First-principles data

Crystal, Symmetry, Theory, Atomic volume [Å³ per atom]
TaWTcC2N, "P3m1, no. 156", r²SCAN, 10.4